Calculated properties

Q: What does LAK on r²SCAN geometries give for an In atom (bonded to 5 O; to 6 O without the defect; 2.48 Å from the defect) at an O vacancy holding one H (charge +1; as H on metal; the missing O was bonded to 2 In, 1 Ga and 1 Zn; nearest metals Ga at 1.7 Å, In at 2.2 Å, In at 2.5 Å, Zn at 2.5 Å and Ga at 3.2 Å) in a-In–Ga–Zn–O with cation ratio In:Ga:Zn = 2:1:3 (remark: such values missed their lab check, which had only other elements; a learned potential made the glass)?
A: The quadrupole coupling C_Q of ¹¹⁵In is 242 MHz.

Q: What does DFT (r2SCAN) give for the complex formed by a Be-on-In substitution and a P vacancy defect (BeIn–VP) in zinc-blende indium monophosphide in F$\bar{4}$3m (charge 0, atom: P with 1 Be at 2.14 Å and 3 In at 2.57 to 2.58 Å, 2.1 Å from the defect) (remark: the vacancy's electrons may be shared out unevenly)?
A: The Bader charge of P (ground state) is -1.16 e and the change in the Bader charge of P (from the perfect crystal) is -0.34 e.

Q: What does PW6B95-D3(BJ)//ωB97X-D3(BJ) give for the gas-phase ligand-exchange reaction BH$_2$Br + AlH$_3$ → BH$_3$ + AlH$_2$Br (remark: not checked against measurements)?
A: The reaction enthalpy at 298 K is -70.9 kJ/mol.

Q: What does harmonic transition-state theory on RPBE//rev-vdW-DF2 give for dissociation of adsorbed Al(CH$_3$)Cl$_2$ into Al(CH$_3$)Cl* and Cl* on Al-terminated ZrAl$_3$(110) (D0₂₃ structure)?
A: The log10 of the forward rate constant in s⁻¹ (200 °C) is 11.6, the log10 of the forward rate constant in s⁻¹ (300 °C) is 11.8, the log10 of the forward rate constant in s⁻¹ (400 °C) is 12.0, the log10 of the backward rate constant in s⁻¹ (300 °C, per site at unit coverages) is 10.9 and the log10 of the reaction probability per collision from the gas (300 °C) is 0.0.

Task: estimate the binary-encounter-Bethe (BEB) theory on G0W0 levels//ωB97X-D3(BJ) result for gaseous Si(NEt2)(OMe)2 (name: (diethylamido)dimethoxosilicon) (remark: not checked against measurements).
Answer: total electron-impact ionization cross section at 8 eV 0.0745 Å², total electron-impact ionization cross section at 10 eV 0.494 Å², total electron-impact ionization cross section at 12 eV 1.21 Å², total electron-impact ionization cross section at 15 eV 3.62 Å², total electron-impact ionization cross section at 20 eV 9.39 Å² and total electron-impact ionization cross section at 30 eV 18.1 Å²

Q: What does r²SCAN on HSE06 geometries give for the complex formed by a C-on-B substitution and interstitial H (C$_{\mathrm{B}}$–H$_{\mathrm{i}}$) in zinc-blende boron nitride (charge -1, spin 1/2, about Cs symmetry, nucleus: B with 4 N at 1.53 to 1.57 Å, 2.21 Å from the atom with the most spin, mean of 2 alike) (remark: this charge is never the stable one; in a test radical the isotropic part was over 25% off the all-electron value)?
A: The isotropic ¹¹B hyperfine coupling a is 6.67 MHz and the axial ¹¹B hyperfine coupling b (A∥ = a + 2b) is 1.21 MHz.

Task: estimate the r²SCAN+rVV10 result for the band of the Hf-Cl stretch of Cl bonded to Hf (one mode per cell) at the reacting site after the step N-H* + HfCl4 → N-HfCl3* + HCl on GaN(10$\bar{1}$0) with all Ga on-top sites singly occupied by NH$_2$ and all N on-top sites by H (1.0 nm² cell) (remark: the product may have lower forms).
Answer: harmonic wavenumber 370 cm-1 and harmonic wavenumber with D in place of H 369 cm-1

Q: What does hybrid DFT (HSE06) give for an interstitial N2 molecule in amorphous In-Zn oxide (In:Zn = 1:5) (remark: a learned potential made the glass; not checked against measurements; a lower hop is often missed; one hop doesn't show how mobile it is)?
A: The standard deviation over sites beside voids of the lowest single-hop barrier (charge 0, N2 moves to another place) is 0.48 eV.

Q: What does r²SCAN+rVV10 give for the reaction C=C + HBr → C(Br)-CH of one molecule with one C=C bond in hydrogenated amorphous carbon with 36 atomic percent hydrogen (simulated as C$_{96}$H$_{54}$) (at one 1.34 Å bond picked for a low transition state, with the attacked C bonded to 3 C, and the double bond's other C to 1 H and 2 C at angles of 119° and 126° to the bond) (remark: barely checked against measurements; the glass is a bond-switching model; probably about 0.2 eV too low, to judge by coupled cluster on molecules)?
A: The transition-state energy (relative to the free gas and the empty glass) is 0.43 eV.

Q: What does binary-encounter-Bethe (BEB) theory on Hartree-Fock orbitals with an ωB97M-V threshold give for gaseous InCl(OMe) (name: chloro(methoxo)indium) (remark: this method missed its lab check)?
A: The peak total electron-impact ionization cross section is 11.3 Å².

Q: What does r²SCAN molecular dynamics give for the arsenic recoil atom in ordered In$_{0.5}$Ga$_{0.5}$As (CuAu-ordered zinc blende structure, bonded to 2 Ga and 2 In, 144-atom cell at 0 K, kicked about 3° off [111], 70° from pointing at a bonded neighbour, on a line that passes 2.2 Å from the As atom 3.3 Å ahead, one trajectory after a recoil of 9.95 eV)?
A: The kinetic energy of the struck atom (at 60.95 fs) is 2.37 eV, the kinetic energy of the struck atom (at 90.76 fs) is 0.58 eV, the kinetic energy of the struck atom (at 135.76 fs) is 0.10 eV, the kinetic energy of the struck atom (at 203.26 fs) is 0.02 eV and the kinetic energy of the struck atom (at 300.76 fs) is 0.02 eV.

Task: estimate the optB88-vdW//rev-vdW-DF2 result for the reaction 1/2 [NiCl2]2(g) → Ni(s) + Cl2(g) (remark: this method missed its lab check, putting depositions too far uphill).
Answer: electronic reaction energy 0.93 eV, reaction free energy with each gas at 1 bar (200 °C) 0.80 eV, reaction free energy with each gas at 1 bar (300 °C) 0.78 eV and reaction free energy with each gas at 1 bar (400 °C) 0.75 eV

Q: What does HISS give for a V_O defect in the vicinity of the polar-face 4H-SiC/nitrided SiO$_2$ interface (2.1 Å into the amorphous SiO2 from interface 1, the Si face, (0001), of 4H-SiC against nitrided SiO2, total charge 0, reaction: Si-Si + H2O → Si-OH + H-Si) (remark: one path at one site in one model; not checked against measurements)?
A: The forward barrier is 0.84 eV, the reverse barrier is 2.93 eV and the reaction energy (final less initial state) is -2.10 eV.

Q: What does r²SCAN+rVV10 give for the ligand transfer Cl* + Hacac → acac* + HCl, which hands acac to the added Co atom (originally bonded to 4 Cl) on CoCl$_2$(10$\bar{1}$4) with a single extra CoCl$_2$ formula unit (1.49 nm² cell)?
A: The zero-point correction to the activation barrier (from the adsorbed state) is -0.16 eV, the zero-point correction to the transition-state energy (relative to the separated reactants) is -0.09 eV, the zero-point correction to the adsorption energy before reaction is 0.08 eV and the zero-point correction to the reaction energy (from the separated reactants to the separated products) is -0.08 eV.

Task: estimate the LAK on r²SCAN geometries result for a Ga atom (bonded to 4 O; 3.69 Å from the defect) at interstitial H (charge -1; as H on metal; nearest metals Zn at 1.6 Å, Zn at 1.8 Å, Ga at 2.8 Å, Zn at 2.9 Å and Zn at 2.9 Å) in amorphous GaZnO_x (Ga/Zn = 1/1) (remark: such values missed their lab check; a learned potential made the glass; usually not the lowest form at this charge).
Answer: quadrupole coupling C_Q of ⁷¹Ga -8.3 MHz

Q: What does harmonic transition-state theory on RPBE//rev-vdW-DF2 give for acac ligand fragmentation (acac* → CH$_3$C(O)CHC(CH$_2$)O* + H*) on Rh(100) (acac: acetylacetonate)?
A: The log10 of the forward rate constant in s⁻¹ (200 °C) is 6.2, the log10 of the forward rate constant in s⁻¹ (300 °C) is 7.2, the log10 of the forward rate constant in s⁻¹ (400 °C) is 7.9 and the log10 of the backward rate constant in s⁻¹ (300 °C, per site at unit coverages) is 7.0.

Task: estimate the DFT (r2SCAN) result for an O atom (bonded to 1 Ga and 2 Zn; 3.62 Å from the defect) at interstitial H (charge -1; as H on metal; nearest metals In at 1.8 Å, Ga at 2.2 Å, Ga at 2.5 Å, Ga at 2.7 Å and In at 2.8 Å) in a-In–Ga–Zn–O with cation ratio In:Ga:Zn = 1:4:1 (remark: such values missed their lab check; a learned potential made the glass; usually not the lowest form at this charge; includes a lasting rearrangement of the glass).
Answer: quadrupole coupling C_Q of ¹⁷O 3.80 MHz and field-gradient asymmetry η 0.45

Task: estimate the HSE06-D3(BJ)//r²SCAN+rVV10 with a CCSD(T) cluster correction result for the reaction O-SnBr3* + NH3 → O-SnBr2(NH2)* + HBr (co-reactant's ligand exchange; following O-H* + SnBr4 → O-SnBr3* + HBr; the grafted Sn is bonded to one O of the surface) on α-cristobalite SiO$_2$(101) at a hydroxyl coverage of 4.9 nm⁻² (one OH per silanol Si) (1.63 nm² cell) (remark: not checked against measurements).
Answer: adsorption energy before reaction (negative if bound) -1.16 eV, reaction energy (from the separated reactants to the separated products) 0.71 eV, reaction energy (from the separated reactants to the adsorbed products, before desorption) 0.34 eV and desorption energy of the gaseous product 0.37 eV

Q: What does TASK give for Ge on Si's site near the interface of SiO2 on Si0.75Ge0.25(001) strained to Si (5.8 Å into the amorphous SiO2 from interface 1, at a site bonded to 4 O) (remark: one site in one model; shallow levels aren't counted)?
A: The stable charge across the gap of Si0.75Ge0.25 is 0.00 e.

Q: What does PBE0-D3(BJ)/SMD//B3LYP-D4 give for aqueous-phase Si–N bond cleavage by H2O in the silicon nitride model cluster Si(OH)$_3$-NHSiH$_3$ (no further explicit waters, etchant at 1 mol/L, an alternative to the lowest path found, associative path) (remark: this method missed its lab check; ωB97M-V's Si-N barriers are far below those from measured etch rates)?
A: The Gibbs energy barrier at 25 °C (largest rise from the reactants or any minimum reached first) is 123.5 kJ/mol.

Q: What does PBE0-D3(BJ) on r²SCAN+rVV10 geometries give for the reaction Si-OH + H2S → Si-SH + H2O of one molecule with one Si-OH bond in a-SiO$_2$ with OH:Si = 1:6 (Si$_{36}$O$_{75}$H$_6$ cell) (at one 1.61 Å bond picked for a low transition state, with the attacked Si bonded to 4 O, and the leaving O to 1 H and 1 Si at an angle of 125° to the bond) (remark: the glass is a bond-switching model)?
A: The computed gap of the cell at Γ (before the molecule comes) is 8.26 eV, the computed gap of the cell at Γ (with the molecule beside it, before it reacts) is 6.58 eV and the computed gap of the cell at Γ (in the product) is 6.52 eV.

Task: estimate the LAK on r²SCAN geometries result for an O atom (bonded to 2 In and 2 Zn; 2.90 Å from the defect) at an O vacancy (charge +2; the missing O was bonded to 1 In and 2 Zn; nearest metals In at 2.2 Å, Zn at 2.3 Å, Zn at 2.5 Å, In at 3.2 Å and In at 3.7 Å) in amorphous InZnO_x (In/Zn = 5/1) (remark: such values missed their lab check; a learned potential made the glass).
Answer: quadrupole coupling C_Q of ¹⁷O 2.62 MHz

Task: estimate the LAK ΔSCF on r²SCAN geometries result for a Zn atom (with a share of the trapped electrons; neighbours O at 2.00, 2.13 and 2.19 Å; nearest metal Ga at 2.70 Å; 1.56 Å from the defect) at an O vacancy (charge 0; the missing O was bonded to 1 Ga and 2 Zn; nearest metals Zn at 1.6 Å, Zn at 1.6 Å, Ga at 1.6 Å, Zn at 3.3 Å and Zn at 3.4 Å) in amorphous GaZnO_x (Ga/Zn = 1/2) (remark: not checked against measurements; a learned potential made the glass).
Answer: core-level Zn 2p binding-energy shift (relative to its element's mean in the defect-free film) 0.54 eV

Q: What does r²SCAN+rVV10 give for the band of the Si-H stretch of SiH bonded to two Si and Sn (one mode per cell) at the reacting site before the step H* + H* → H2(g) (at the two atoms of one dimer (Si-H and Sn-H)) on otherwise clean Si(001)-2×1 (2.4 nm² cell) (remark: not checked against measurements)?
A: The infrared intensity (per cell, field normal to the surface) is 9.9 km/mol.